- interstitial H at the Σ5 (310)[001] symmetric tilt grain boundary in fcc Cu, one H atom per 0.20 nm² of GB area, tension normal to the GB at 0 K, lateral lattice parameters fixed, 40-site bicrystal, minimum width 3.6 Å, GB spacing 12 Å, strain relative to the length of the clean bicrystal: r2SCAN meta-GGA Cu–Cu separation of the most stretched neighbour pair at 0% strain 2.88 Å, radius of the largest cavity at a strain of 0%, from its centre to the nearest nucleus 1.9 Å